Relaxed structures from a DFT study of randomly placed W atoms on Al sites in Al (Fm-3m); 12.0 per 100 lattice sites

They can include metastable forms, forms that only their symmetry keeps from distorting, and reference structures, such as a clean host or a free molecule. Many lattices were held, and may come from another functional. Learned potentials proposed many of the starting structures, and made any amorphous part.

A periodic cell (183 Al and 25 W atoms), relaxed in PBEsol with the lattice free:
208
Lattice="4.0085 -9.8923 9.9432 3.9364 -7.9301 -11.9193 13.9419 5.9522 0.0518" pbc="T T T"
Al 17.84 -1.976 -11.831
Al 5.974 -7.97 -9.968
Al 12.003 -5.884 -9.964
W 7.925 -5.893 -9.948
Al 9.985 -4.013 -9.912
Al 13.871 -3.892 -9.902
Al 17.876 -3.937 -9.884
Al 15.881 -2 -9.847
W 5.915 -9.964 -7.977
Al 7.846 -7.89 -7.986
Al 5.977 -5.942 -7.959
Al 9.915 -5.925 -8.016
Al 7.847 -3.999 -7.981
Al 9.94 -9.857 -7.919
Al 4.012 -7.925 -7.901
Al 11.956 -7.922 -7.935
Al 17.888 -5.881 -7.924
Al 13.864 -5.841 -7.93
W 11.873 -3.926 -7.887
Al 13.868 -1.988 -7.888
Al 15.913 -3.906 -7.839
Al 15.901 0.052 -7.823
W 5.94 -11.806 -5.998
Al 9.906 -11.829 -5.955
Al 7.86 -9.831 -6.024
Al 15.871 -5.89 -5.981
Al 9.88 -4.031 -5.99
Al 11.951 -9.864 -5.89
W 5.978 -7.852 -5.901
Al 9.919 -7.906 -5.949
Al 13.924 -7.863 -5.91
Al 17.948 -7.785 -5.922
Al 7.922 -5.956 -5.91
Al 4.025 -5.915 -5.91
Al 11.887 -5.922 -5.936
W 1.998 -3.972 -5.908
Al 6.033 -3.967 -5.904
Al 13.841 -3.963 -5.915
Al 17.986 -3.92 -5.898
Al 11.819 -2.014 -5.89
Al 15.899 -2.008 -5.896
Al 7.924 -1.95 -5.94
Al 13.956 0.001 -5.907
Al 9.838 -13.908 -4.036
Al 15.983 -11.886 -4.001
Al 4.035 -7.92 -4.008
Al 15.978 -7.865 -3.969
W 5.993 -5.983 -4.003
Al 4.017 -4.032 -3.988
Al 5.986 -1.968 -3.969
Al 9.837 -2.003 -3.96
Al 11.946 -11.919 -3.891
Al 7.885 -11.842 -3.944
Al 17.954 -9.978 -3.919
Al 6.027 -9.906 -3.932
Al 9.876 -9.923 -3.932
Al 14.008 -9.928 -3.898
Al 7.889 -7.945 -3.899
Al 11.954 -7.927 -3.861
Al 19.902 -7.928 -3.869
Al 9.918 -5.909 -3.852
Al 13.935 -5.893 -3.87
Al 17.986 -5.891 -3.89
Al 7.916 -3.975 -3.9
Al 15.979 -3.971 -3.89
Al 13.933 -1.983 -3.895
Al 7.914 -0.008 -3.868
Al 11.877 -0.035 -3.937
Al 15.933 -0.004 -3.934
Al 13.916 1.885 -3.933
Al 11.896 -3.945 -3.814
W 16.031 -13.785 -2.054
Al 3.938 -1.948 -2.073
Al 9.977 -15.868 -2.003
Al 7.916 -14.025 -1.952
W 8.004 -9.931 -1.964
Al 9.91 -8.007 -1.976
Al 17.901 -7.986 -1.952
Al 14.017 -7.913 -1.97
W 15.977 -5.988 -2.005
Al 4.099 -5.947 -1.986
Al 7.861 -5.814 -1.988
W 5.889 -3.831 -1.977
W 7.817 -2.046 -2.015
W 9.95 -0.066 -1.999
Al 5.997 0.095 -1.983
Al 11.885 -13.891 -1.937
Al 9.868 -11.95 -1.927
Al 13.987 -12.001 -1.858
Al 6.061 -11.815 -1.904
Al 11.981 -9.97 -1.909
Al 15.885 -10.003 -1.883
W 19.835 -10.033 -1.905
Al 5.987 -7.926 -1.937
Al 11.856 -5.889 -1.924
Al 14.065 -3.962 -1.921
Al 1.934 -3.936 -1.948
Al 17.913 -3.928 -1.905
W 9.947 -3.82 -1.926
Al 11.932 -1.94 -1.936
Al 16.048 -1.909 -1.897
Al 13.973 0.025 -1.861
Al 11.843 2.004 -1.939
Al 13.811 4.027 -1.942
Al 17.868 -11.852 -1.818
Al 5.994 -9.849 -0.052
Al 19.855 -8.005 -0.052
Al 7.981 -7.923 -0.06
Al 9.888 -5.911 -0.08
Al 2.036 -1.905 -0.084
Al 7.995 -0.127 -0.083
Al 9.935 2.048 -0.075
Al 7.885 -15.866 0.008
W 9.909 -13.98 -0.016
Al 7.982 -11.956 -0.029
Al 11.854 -11.917 0.047
Al 13.993 -9.959 0.039
Al 9.892 -9.917 0.009
W 4.015 -7.885 0.034
Al 11.962 -7.947 -0.028
Al 15.925 -7.918 0.018
Al 17.923 -6.003 -0.014
Al 5.936 -5.886 -0.007
Al 14.008 -5.941 -0.044
Al 16.034 -3.976 -0.025
Al 3.991 -3.872 -0.037
Al 7.939 -3.865 -0.017
Al 11.929 -3.945 -0.031
Al 13.965 -1.982 -0.028
Al 5.949 -1.939 -0.03
Al 11.869 -0.015 -0.008
Al 4.051 0.09 0.013
Al 13.833 2.108 0.027
Al 17.867 -9.973 0.082
W 9.984 -2.016 0.061
Al 16.022 0 0.052
Al 6.097 2.064 0.072
W 11.858 4.091 0.059
W 15.89 -11.964 0.192
Al 13.946 -3.965 1.926
Al 17.959 -3.976 1.941
Al 1.979 -3.906 1.916
Al 7.966 -13.905 2.006
Al 5.986 -11.913 2.025
Al 9.894 -11.922 1.976
Al 5.924 -7.925 1.981
Al 9.99 -7.938 1.995
Al 7.964 -5.968 1.981
Al 11.942 -5.963 1.961
Al 4.005 -5.927 1.983
Al 9.972 -3.965 2.02
Al 5.998 -3.934 2.037
Al 3.98 -1.997 2.037
Al 8.024 -2.001 1.997
Al 11.968 -1.986 1.981
Al 15.989 -2.008 1.999
Al 5.996 0.045 1.984
Al 9.965 0 1.99
Al 13.965 0.033 1.968
Al 11.87 2.071 1.95
Al 13.909 -11.886 2.055
Al 7.964 -9.872 2.072
Al 11.982 -9.893 2.063
Al 15.869 -9.935 2.107
Al 17.923 -7.962 2.081
Al 13.943 -7.938 2.073
Al 15.958 -5.952 2.07
Al 7.974 -11.917 4.034
Al 5.91 -9.852 4.035
Al 5.943 -5.968 4.031
Al 13.893 -5.866 4.044
Al 8.031 -3.979 4.018
Al 15.979 -3.973 3.996
Al 3.953 -3.904 4.002
Al 14.006 -1.96 4.046
Al 11.986 0.037 4.002
W 13.902 -9.927 4.108
Al 9.982 -9.797 4.074
Al 15.818 -7.953 4.068
Al 3.938 -7.947 4.078
Al 8.005 -7.888 4.067
Al 11.986 -7.92 4.14
Al 10.05 -5.971 4.056
Al 17.948 -5.97 4.068
Al 11.99 -3.957 4.083
Al 10.037 -1.979 4.093
Al 15.945 0.022 4.053
Al 5.873 -11.903 5.943
Al 15.92 -5.958 5.944
W 14.065 -3.928 5.936
Al 8.023 -9.81 5.99
Al 5.833 -7.969 5.982
W 9.993 -7.811 6.042
Al 3.902 -5.85 5.981
Al 7.966 -5.931 5.964
W 11.959 -5.906 6.036
Al 9.996 -3.956 6.045
W 17.796 -4.019 6.016
Al 12.084 -1.96 6.015
Al 15.94 -2.008 5.998
Al 13.894 -7.926 6.053
Al 5.9 -9.886 7.876
Al 7.984 -7.846 7.891
Al 13.997 -5.789 7.931
Al 3.867 -8.003 7.955
Al 12.037 -7.878 7.975
Al 10.071 -5.943 8.024
Al 15.918 -3.958 8.003

A periodic cell (183 Al and 25 W atoms), relaxed in PBEsol with the lattice free:
208
Lattice="3.9615 -8.0096 -11.9342 -11.8667 4.0315 -7.9683 7.8394 11.9383 -3.955" pbc="T T T"
Al -0.085 6.017 -21.919
Al -1.984 3.918 -21.822
Al -6.012 -1.963 -19.891
Al -4.049 0.12 -19.888
Al -3.98 3.94 -19.902
Al 0.023 3.941 -19.867
Al -1.984 5.962 -19.878
Al -1.947 1.975 -19.809
Al 1.953 5.979 -19.841
Al -0.096 7.959 -19.825
Al -4.014 -2.001 -17.963
Al -5.917 -3.995 -17.915
Al -7.923 -2.078 -17.901
Al -6 0.026 -17.915
Al -1.97 0.026 -17.873
W 0.105 1.924 -17.918
Al -4.009 2.018 -17.858
Al 5.858 3.93 -17.915
Al -4.002 5.925 -17.913
W 3.941 5.963 -17.893
Al 1.987 7.937 -17.869
Al 3.795 1.888 -17.813
Al -1.865 3.911 -17.845
Al 1.901 4.047 -17.8
Al -0.059 6.024 -17.811
Al -2.069 8.006 -17.81
Al -0.041 9.983 -17.83
Al 0.013 -4.06 -15.967
Al 1.949 -2.053 -15.95
Al 5.889 5.912 -15.954
Al -5.877 -2.061 -15.917
Al -1.892 -2.018 -15.881
Al -7.861 -0.084 -15.889
Al 0.13 -0.069 -15.918
Al -3.916 -0.006 -15.916
Al 3.671 -0.019 -15.887
Al -6.007 2.038 -15.907
Al -1.827 1.981 -15.932
Al 5.875 1.961 -15.897
W 1.84 2.069 -15.882
Al 7.913 3.894 -15.877
Al -3.934 3.958 -15.943
Al 3.861 4.007 -15.925
W -0.039 4.087 -15.861
Al -1.98 5.976 -15.869
Al 1.951 6.043 -15.886
Al -4.079 7.931 -15.876
Al 3.915 7.895 -15.893
Al 0.021 8.046 -15.865
Al -2.084 10.025 -15.857
Al -3.873 -3.997 -15.837
Al 2.019 9.962 -15.821
Al 1.98 -4.072 -13.958
Al -1.881 -4.045 -13.952
Al 5.746 -0.062 -13.952
Al -7.97 2.024 -13.964
Al -3.952 2.049 -13.986
Al 3.819 2.031 -13.968
Al -6.013 3.98 -13.962
Al 0.042 6.044 -13.986
Al 0.081 -6.161 -13.919
W 0.114 -2.084 -13.91
W 3.768 -2.044 -13.876
Al -3.916 -1.945 -13.898
Al -1.854 -0.009 -13.91
Al 1.892 0.029 -13.906
Al -5.901 0.073 -13.906
Al 7.921 1.983 -13.898
Al 0.038 2.069 -13.895
Al -1.917 3.997 -13.887
Al 1.91 4.001 -13.915
Al 5.82 4.019 -13.882
Al -3.991 5.896 -13.921
Al 5.984 7.843 -13.864
Al -6.039 7.886 -13.924
Al -2.04 7.952 -13.941
W 1.93 8.038 -13.907
Al 3.946 9.809 -13.892
Al -4.066 9.954 -13.923
Al 0.021 9.983 -13.903
Al -2.082 11.962 -13.904
W 9.838 3.911 -13.828
Al 7.914 5.872 -13.815
Al 3.857 6.029 -13.809
Al 0.063 -4.085 -11.982
Al 5.769 -1.969 -11.972
Al 3.788 0.007 -12.037
Al 5.903 1.88 -11.998
Al -4.039 7.916 -11.963
Al -0.002 7.982 -11.955
Al -2.035 9.938 -11.964
Al -6.012 9.951 -11.971
Al -2.114 13.97 -11.966
Al 2.062 -6.131 -11.908
Al 3.898 -3.98 -11.949
Al -1.881 -2.023 -11.943
Al 1.917 -2.037 -11.901
Al 0.054 0.044 -11.949
Al -7.818 0.062 -11.864
Al -3.905 0.075 -11.879
Al -9.929 1.933 -11.941
Al -1.979 2.018 -11.886
W 1.932 2.036 -11.932
Al -5.893 2.08 -11.869
Al 7.855 3.918 -11.949
Al -7.977 4.014 -11.948
Al 0.026 4.002 -11.863
Al 3.865 4.029 -11.905
Al -5.981 5.913 -11.926
W 5.911 5.942 -11.877
Al 9.825 5.91 -11.909
Al -1.903 5.976 -11.901
Al 1.857 6.105 -11.912
Al 3.869 7.9 -11.897
W 7.873 7.915 -11.883
Al 1.971 9.935 -11.904
Al -4.094 11.948 -11.925
Al 0.007 11.935 -11.932
Al -3.927 3.981 -11.837
Al 5.805 -0.057 -9.969
Al -1.944 0.017 -9.956
Al 3.913 1.922 -9.999
Al 5.902 3.944 -9.987
Al -9.945 4.041 -10.022
Al 1.909 3.986 -9.953
Al -8.045 5.979 -9.95
Al -2.029 7.96 -9.968
Al -4.011 9.971 -9.962
Al -2.037 11.998 -9.972
Al 1.9 12.071 -9.961
Al -0.138 14.026 -10.028
Al 1.986 -4.004 -9.888
Al 0.009 -2.065 -9.858
Al 1.924 0.043 -9.948
Al -5.875 0.173 -9.923
W -0.059 2.014 -9.947
Al -8.005 2.076 -9.921
Al -6.005 4.018 -9.878
Al -1.915 4.031 -9.876
Al -4.015 6.035 -9.927
Al 7.81 5.975 -9.904
W 0.002 6.089 -9.937
Al 3.922 6.069 -9.938
W 1.831 7.945 -9.853
Al 5.968 7.943 -9.946
Al 9.78 7.909 -9.889
Al -6.035 7.976 -9.95
Al 3.921 9.831 -9.903
Al -0.01 9.988 -9.943
Al 3.889 -1.985 -9.847
W -3.87 2.062 -9.848
W 5.957 10.015 -8.074
Al 3.923 11.944 -8.059
Al -1.972 -2.026 -7.991
Al -3.956 0.042 -7.979
W 3.893 -0.03 -7.983
Al -0.056 0.089 -7.986
Al 5.829 1.882 -7.966
Al 1.98 1.97 -8.033
Al -5.995 2.125 -7.991
W 0.068 3.914 -7.98
W -11.748 4.008 -7.978
Al -3.959 4.035 -7.993
Al 3.901 4.003 -8
W -8.092 4.063 -7.992
Al -6.04 5.993 -7.97
Al -1.909 5.952 -7.985
Al -3.964 8 -7.963
Al -2.009 9.952 -7.953
Al 1.956 -2.001 -7.917
Al -1.939 2.073 -7.946
Al 5.874 5.946 -7.89
Al 1.88 6.006 -7.945
W 7.737 7.916 -7.861
Al -0.11 7.97 -7.93
Al 3.963 8.011 -7.941
Al 1.903 9.914 -7.896
Al -0.081 12.005 -7.899
W -4.002 2.05 -6.122
Al -3.975 5.98 -6.061
W -2.067 7.875 -6.056
Al 0.016 -2.051 -5.969
Al 1.963 0.014 -6.011
Al -2.008 0.068 -6.015
Al 3.861 1.91 -5.99
Al -1.933 3.917 -6.044
Al -6.004 3.982 -6.036
Al -0.083 5.944 -6.02
Al 3.871 5.98 -5.957
Al 4.061 9.927 -6.021
Al 7.75 9.948 -5.978
Al 5.943 11.906 -6.036
Al 0.076 2.047 -5.932
Al 1.907 3.949 -5.948
W 5.879 7.875 -5.929
Al 1.856 7.982 -5.881
Al -0.023 0.06 -4.089
Al -2.068 2.028 -4.062
Al -5.91 2.041 -4.025
W 1.977 1.975 -3.99
Al 3.816 3.953 -3.973
Al 5.935 9.994 -3.953
Al -0.024 3.961 -3.916
Al 1.785 6.048 -3.925
Al 3.944 7.992 -3.95
Al 0.041 1.873 -2.017
Al 1.856 3.982 -2.006
Al 3.888 5.976 -2.017

A periodic cell (183 Al and 25 W atoms), relaxed in PBEsol with the lattice free:
208
Lattice="0.0375 7.9494 11.9507 0.0221 -11.9482 7.983 15.8084 0.0027 0.048" pbc="T T T"
Al 11.872 -0.072 0.136
W 7.832 -1.987 1.949
W 11.908 -2.075 2.018
Al 0.051 -2.045 2.026
Al 3.861 -1.992 2.012
Al 5.907 -0.092 1.999
Al 9.871 -0.086 2.017
Al 13.877 -0.071 2.05
Al 1.919 -0.018 2.057
Al 7.982 -3.94 3.864
Al 9.87 -2.046 3.928
Al 7.887 -0.051 3.935
Al 11.867 -0.115 3.949
Al 9.89 1.942 3.941
Al 1.996 2.033 3.933
Al 5.914 2.069 3.944
Al 1.95 -5.984 4.041
W 0.021 -3.985 4.017
Al 11.893 -3.986 3.952
Al 3.975 -3.94 4.021
Al 6.018 -2.022 4.005
Al 13.854 -2.035 4.039
Al 3.97 -0.01 3.997
Al 13.839 1.954 3.996
W 13.934 -5.915 4.059
Al 1.963 -2.034 4.069
Al 0.035 -0.034 4.06
Al 6.001 -7.922 5.878
Al 4.05 -5.996 5.945
Al 11.875 -5.932 5.922
Al 9.896 -7.894 6.007
Al 1.977 -7.842 5.98
Al 7.907 -5.895 5.988
Al 1.965 -4.043 6.006
Al 13.881 -4.005 6.039
W 0.036 -2.103 5.989
Al 4.025 -2.032 6.029
Al 1.98 -0.052 6.046
Al 9.855 -0.071 5.989
Al 13.87 -0.108 6.049
Al 5.935 -0.024 6.032
Al 11.858 1.885 5.99
Al 0.073 2.009 5.973
Al 3.945 2.042 5.976
Al 7.893 2 5.985
Al 2.027 3.999 6.017
Al 13.852 -7.877 6.067
Al 5.983 -3.992 6.094
Al 9.884 -4.004 6.059
Al 7.924 -2.071 6.107
Al 11.844 -2.055 6.065
Al 5.88 4.01 6.063
Al 13.834 3.965 6.059
W 15.821 -5.996 6.169
W 11.829 -0.05 7.932
W 2.025 1.98 7.94
Al 0.077 -11.931 7.998
Al 3.906 -11.917 8.011
Al 1.982 -9.851 7.95
Al 5.92 -9.91 8.029
Al 13.861 -9.89 8.029
Al 4.01 -7.93 8.017
Al 11.828 -7.865 8.004
Al 1.993 -5.987 7.992
Al 9.903 -5.936 8.041
Al 1.978 -2.06 7.988
Al 9.925 -2.04 8.001
Al 13.853 -1.981 7.975
Al 0.085 -0.06 7.955
Al 3.901 -0.065 7.993
Al 7.893 -0.02 8.038
Al 9.914 1.901 7.96
Al 13.838 1.863 8.008
Al 5.914 2.012 8.004
W 3.92 3.934 8.03
Al 11.909 3.918 7.976
Al 0.055 3.98 8.007
Al 7.939 3.98 7.959
Al 9.918 -9.967 8.076
Al 7.896 -7.926 8.068
W 15.801 -7.889 8.054
Al 5.987 -5.957 8.106
Al 13.845 -5.994 8.13
Al 11.939 -4.077 8.07
Al 3.933 -3.987 8.093
W 7.957 -4.032 8.09
Al 15.802 -3.969 8.088
Al 5.957 -2.07 8.09
W 0.057 1.954 9.832
Al 0.074 -9.864 9.93
W 3.916 -1.962 9.941
Al 5.917 -0.055 9.944
Al 1.975 -0.019 9.891
Al 11.859 1.905 9.943
Al 1.986 3.891 9.924
Al 13.868 3.931 9.921
Al 9.939 4.02 9.903
Al 7.925 5.973 9.903
Al 11.882 5.989 9.92
Al 0.072 6.074 9.926
Al 11.919 -9.96 10.012
Al 3.945 -9.92 9.95
Al 7.852 -9.924 9.986
W 5.919 -7.959 9.972
W 2.033 -7.933 9.951
Al 9.916 -7.942 9.987
Al 13.804 -7.91 9.981
Al 0.051 -6.033 10.049
Al 3.949 -6.016 10.009
W 11.772 -6.015 9.999
W 8.067 -5.914 9.995
Al 9.974 -3.952 10.03
Al 5.988 -3.905 10.015
Al 8.066 -2.01 10.017
Al 11.922 -1.9 9.993
Al 9.981 -0.08 9.981
Al 13.85 -0.018 9.974
Al 3.943 2.001 9.952
Al 7.963 2.02 9.977
Al 5.892 3.988 9.966
Al 3.899 5.969 9.955
Al 13.801 -4.009 10.068
Al 1.959 -3.909 10.062
Al 15.724 -1.983 10.156
Al 0.054 3.926 11.836
Al 3.977 -7.911 11.908
Al 7.918 -7.928 11.913
W 1.974 -6.033 11.935
Al 6.001 -5.981 11.875
Al 3.927 -4.01 11.865
Al 11.87 -4.007 11.896
Al 5.857 -1.979 11.907
Al 3.916 0.004 11.914
Al 13.932 2.032 11.9
Al 1.977 5.95 11.911
Al 11.849 -7.966 11.952
Al 15.838 -7.95 12.02
Al 9.936 -5.992 11.999
Al 13.741 -6.046 11.979
Al 8.008 -3.935 11.961
W 10.059 -1.975 12.026
Al 2.06 -1.874 11.976
Al 8.028 -0.084 11.966
Al 11.933 0.009 12.046
Al 15.813 0.001 12.009
Al 1.942 1.903 11.989
Al 5.941 1.978 11.982
Al 9.968 2.079 11.961
Al 3.9 3.944 12.023
Al 7.995 4.018 12.004
Al 11.937 4.014 11.983
Al 5.937 5.95 11.957
Al 13.869 5.943 11.98
Al 9.938 5.952 12.006
Al 7.91 7.913 11.993
Al 15.813 -3.985 12.051
W 13.749 -2.016 12.056
Al 2.068 -4.05 13.861
Al 5.908 -4 13.907
Al 0.085 -1.978 13.935
Al 8.038 -2.032 13.946
Al 5.959 -0.083 13.926
Al 8.014 1.929 13.886
W 10.038 4.007 13.894
Al 9.967 -7.969 13.984
Al 0.092 -5.966 13.983
Al 3.918 -6.048 13.961
Al 7.919 -5.953 13.98
Al 13.785 -3.986 13.973
Al 10.008 -3.947 13.982
Al 3.914 -2.015 14.014
Al 10.033 -0.088 13.989
W 2.076 -0.011 14.043
Al 13.876 -0.024 14.037
Al 0.081 1.915 14.032
Al 3.941 1.965 14.022
Al 11.975 2.026 14.011
Al 1.961 3.936 14.021
Al 5.949 4.016 13.951
Al 13.954 3.969 14.022
Al 11.915 -5.943 14.078
Al 11.94 -2.066 14.058
Al 9.949 -5.906 15.941
Al 7.925 -3.952 15.941
Al 5.882 -2.004 15.949
W 4.009 0.022 15.886
Al 8.042 -0.048 15.892
Al 6.025 1.969 15.878
Al 9.91 2.073 15.878
Al 5.884 -5.983 15.97
Al 13.915 -5.88 16.009
Al 0.194 -3.954 15.962
Al 3.88 -3.976 15.995
W 11.901 -3.987 16.042
Al 9.995 -2.044 16.036
Al 2.049 -1.948 16.034
Al 15.836 0.015 16.006
Al 11.958 0.068 15.97
Al 2.048 -5.973 16.059
Al 13.915 -2.082 16.071
Al 5.942 -3.976 17.933
Al 3.964 -1.927 17.945
Al 9.958 -4.003 17.986
Al 13.82 -3.967 18.008
W 2.041 -3.93 18.029
Al 0.071 -1.968 18.006
Al 7.966 -1.986 17.98
Al 11.924 -1.99 17.984
